DFT results

Ga4Al2P3Sb3 [Pm], Zn on the Ga site (next to 1 P and 3 Sb), 1 in every 8 substituted
functional: DFT (PBEsol)
substitution energy: 0.31 eV

Ca2MnSnSe4 [P2/m], neutral vacancy on the Mn sublattice, vs. pure elements, 32 atoms/cell
functional: r²SCAN+rVV10
defect formation energy: 2.16 eV

Tl2CdMnF6 [Fm-3m]
functional: DD-RSH-CAM
computed widest gap near the Fermi level: 5.989 eV
computed gap between filled and empty levels: 5.989 eV
largest spin moment on one atom: 4.707 μB

Pt4In [I4/m]
functional: DFT (PBEsol)
bulk modulus: 233 GPa